Calculations on C on O's site in α-quartz SiO2 [P3221] (net spin 0 μB at charge +2 and 1 μB at charge +1) with r2SCAN (remark: one charge is never the lowest (negative U); such barriers missed their lab check, and real ones can be far lower) yield a Marcus capture barrier (electron capture at charge +2) of 2.47 eV, a classical capture barrier from the configuration-coordinate curves (hole capture at charge +1) of 0.00 eV and a Marcus capture barrier (hole capture at charge +1) of 0.00 eV.
Calculations on SiH3(NMe2) adsorbed on Si(100)-(2×1), with one OH and one H on each dimer, and every OH on the same side of the row (coverage 0.85 per nm², intact) with RPBE-D3//r2SCAN+rVV10 (remark: not checked against measurements) yield an adsorption energy (negative if bound) of -0.55 eV.
Calculations on the reaction Hf(NMe2)4 → C8H23HfN4* + H* (by C-H scission; Hf(NMe2)4 = tetrakis(dimethylamido)hafnium) at a full inhibitor layer of 1,3-dimethylimidazol-2-ylidene (bound by IMe → C5H7N2* + ½ H2; 3.4 per nm²) on bare (110) face of tungsten (in-plane cell area 1.48 nm², pressure of the gas 10 Pa) with transition-state theory on r2SCAN+rVV10 (remark: not checked against measurements; assumes that the H is carried off; with estimated vibrations) yield a log10 of the net rate per site in s⁻¹, ignoring competing reactions (150 °C) of -16.0, a log10 of the net rate per site in s⁻¹, ignoring competing reactions (250 °C) of -14.2 and a log10 of the net rate per site in s⁻¹, ignoring competing reactions (350 °C) of -13.0.
With HSE06, we obtain for a Si dangling bond (backed by two Si and one O) near the interface of SiO2 on Si(001) (model 3) (0.8 Å on the silicon side of interface no. 2) (remark: one site in one model; this method failed its lab check) a transition level above valence band of Si (+1/0) of 0.55 eV, a transition level below conduction band of Si (+1/0) of 0.58 eV, a transition level above valence band of amorphous SiO2 (+1/0) of 4.70 eV and a transition level below conduction band of amorphous SiO2 (+1/0) of 2.77 eV.
Calculations on the oxidative addition reaction Ru(CH$_2$CHCHCH$_2$)(CO)$_2$ + Si$_2$H$_6$ → Ru(CH$_2$CHCHCH$_2$)(SiH$_3$)$_2$(CO)$_2$ in the gas phase with transition-state theory with Eckart tunneling on ωB97M-V//ωB97X-D3(BJ) (remark: this method missed its lab check on rates; overstated, as the saddle lies below the reactants; may be far slower at low pressure) yield a log10 of the rate constant in cm³ molecule⁻¹ s⁻¹ (100 °C, high-pressure limit) of -12.6, a log10 of the rate constant in cm³ molecule⁻¹ s⁻¹ (200 °C, high-pressure limit) of -13.2, a log10 of the rate constant in cm³ molecule⁻¹ s⁻¹ (300 °C, high-pressure limit) of -13.5 and a log10 of the rate constant in cm³ molecule⁻¹ s⁻¹ (400 °C, high-pressure limit) of -13.7.
With HISS, we obtain for F on O's site next to interstitial H in monoclinic HfO2 [P21/c] (on the O site with 3 Hf neighbours at a mean 2.08 Å, net spin 0 μB at charge +2 and 1 μB at charge +1) (remark: one charge is never the lowest (negative U); the pair isn't bound at some charges; the host also self-traps holes; such values missed their lab check) a vertical emission energy if radiative (hole capture at charge +1) of 4.92 eV.
With scalar-relativistic r2SCAN, we obtain for a neutral Be atom interacting with a neutral Zn atom in vacuum (lowest state found, classical two-body scattering using the repulsive portion of V(R), COM collision energy) (remark: not checked against measurements) a momentum-transfer cross section (at 100 eV) of 1.79 Å², a momentum-transfer cross section (at 300 eV) of 0.948 Å², a momentum-transfer cross section (at 1000 eV) of 0.396 Å² and a momentum-transfer cross section (at 3000 eV) of 0.156 Å².
With r2SCAN, we obtain for Co at the Cu Σ11 (113) symmetric tilt GB with [1$\bar{1}$0] tilt axis (fcc) (replacing Cu at the most compressed boundary site, coverage of one solute atom per 0.85 nm²) (remark: this method missed its lab check) a segregation energy from a substitutional site in bulk Cu (negative if bound) of 0.00 eV.
Calculations on Al(N(CH$_3$)$_2$)3* + Ta(CH$_3$)$_3$Cl$_2$* → Al(N(CH$_3$)$_2$)3Cl* + Ta(CH$_3$)$_3$Cl* on the Al-terminated Al$_3$Ta(110) surface with r2SCAN+rVV10//rev-vdW-DF2 (remark: this method puts whole depositions too far uphill; an adsorbed state has a lower form, perhaps behind a barrier) yield a reaction energy (each species adsorbed separately) of -1.54 eV.
Calculations on Cl–H bond scission in HCl* to give Cl* and H* on Si-terminated tetragonal MoSi$_2$(112) in the presence of 9.7 preadsorbed N per nm² (periodic surface cell of 1.24 square nanometres) with harmonic transition-state theory on rev-vdW-DF2 (remark: this method missed its lab check on clean surfaces' barriers; the surface itself rearranges; an adsorbed state may be short-lived; only a state on top of the layer, and a chemisorbed one may have been missed; the layer has a lower arrangement that the search missed; the barrier may be too high, as the path starts above the reactants' lowest state; may include a further rebuilding of the surface) yield a log10 of the forward rate constant in s⁻¹ (200 °C) of 8.0, a log10 of the forward rate constant in s⁻¹ (300 °C) of 8.8 and a log10 of the forward rate constant in s⁻¹ (400 °C) of 9.5.
Calculations on a surface Ru atom (bonded to 9 Ru, and to C of the adsorbate; level with the adsorbate-free surface's top heavy atom; one of 3 alike) beside reacted HfCp2Me2 (split into C11H13Hf (on Ru) and CH3 (on Ru)) on bare Ru(0001) (coverage 0.99 per nm²) with r2SCAN ΔSCF on r2SCAN+rVV10 geometries (remark: its lab check passed, but had no case like this; other products may be lower) yield a core-level Ru 3d5/2 binding energy (from the Fermi level, calibrated to one measured line) of 279.77 eV, a core-level Ru 3d5/2 binding-energy shift (relative to the substrate's own line) of -0.23 eV, an initial-state part of the Ru 3d5/2 shift (relative to the substrate's own line) of -0.17 eV and a final-state (screening) part of the Ru 3d5/2 shift (relative to the substrate's own line) of -0.06 eV.
Calculations on a Zn atom (bonded to 4 O at 1.93 to 2.09 Å) in amorphous InGaZnO4 of low density (5.53 g/cm³) (defect-free, quenched sample 5) with r2SCAN with semicore states (remark: such values missed their lab check; a learned potential made the glass) yield a quadrupole coupling C_Q of ⁶⁷Zn of 17.2 MHz.